First-principles data

[hybrid DFT (HSE06)] gallium nitride (GaN), interstitial N, charge +1, spin 1, about Cs symmetry, nucleus: Ga with 4 N at 1.92 to 1.95 Å, 4.56 Å from the atom with the most spin, mean of 2 alike (remark: the isotropic part lacks core polarization): ⁶⁹Ga principal hyperfine coupling constant (smallest in magnitude) = 4.47 MHz, intermediate-magnitude principal value of the ⁶⁹Ga hyperfine tensor = 4.66 MHz, ⁶⁹Ga A-tensor eigenvalue of largest magnitude = 7.17 MHz
[hybrid DFT (HSE06)] IGZO (InGaZnO4) in P2/m, vacancy–Al defect pair (V(In)–Al(Zn)), Ga and Zn ordered in rows, charge -1, spin 1/2, on the In site with 6 O at a mean 2.19 Å, about Cs symmetry, nucleus: Ga with 5 O at 1.85 to 2.16 Å, 4.63 Å from the atom with the most spin, mean of 2 alike (remark: the isotropic part lacks core polarization): ⁶⁹Ga principal hyperfine coupling constant (smallest in magnitude) = -2.36 MHz, intermediate-magnitude principal value of the ⁶⁹Ga hyperfine tensor = -3.07 MHz, ⁶⁹Ga A-tensor eigenvalue of largest magnitude = -3.16 MHz
[hybrid DFT (HSE06)] beta-Ga2O3 in C2/m, As on O's site, charge 0, spin 1/2, on the O site with 3 Ga at a mean 1.91 Å, about Cs symmetry, nucleus: Ga with 4 O at 1.84 to 1.87 Å, 3.02 Å from the atom with the most spin, mean of 2 alike (remark: this charge is never the stable one; the isotropic part lacks core polarization): ⁶⁹Ga principal hyperfine coupling constant (smallest in magnitude) = -25.7 MHz, intermediate-magnitude principal value of the ⁶⁹Ga hyperfine tensor = -30.7 MHz, ⁶⁹Ga A-tensor eigenvalue of largest magnitude = -31.4 MHz